Computed values

clean (010) surface of β-Ga2O3, surface Ga atom (bonded to 3 O, and to N of the adsorbate; level with the adsorbate-free surface's top heavy atom; one of 2 alike) beside the adsorbed product of the step Hf(NMe2)4 → Hf(NMe2)3* + NMe2*, adsorbate coverage of 0.73 per nm²; PBEsol ΔSCF on r2SCAN+rVV10 geometries (remark: its lab check passed, but had no case like this; the surface is metastable, as it has a lower form; its calibration, in a metal, may not carry over; the product may have lower forms); BE(Ga 2p3/2) relative to E_vac of the surface prior to adsorption (single-line experimental calibration): 1122.61 eV
clean (10-10) surface of GaN, surface Ga atom (bonded to 3 N, and to Cl of the adsorbate; level with the adsorbate-free surface's top heavy atom) beside reacted HCl (split into Cl (on Ga) and H (on N)), adsorbate coverage of 1.01 per nm²; r2SCAN ΔSCF on r2SCAN+rVV10 geometries (remark: its lab check passed, but had no case like this; its calibration, in a metal, may not carry over; other products may be lower); BE(Ga 2p3/2) relative to E_vac of the surface prior to adsorption (single-line experimental calibration): 1122.14 eV